rev-vdW-DF2 gives CH3CH2CHCH2/Ir(111) a minimum adsorbate–surface C–Ir distance of 2.14 angstrom and a maximum C-C bond length within the adsorbate of 1.53 angstrom.